Q: What does GGA-PBE give for an ordered In0.5Ga0.5N(010) slab in #26 (5.9 Å film)?
A: The electron affinity χ is 4.28 eV.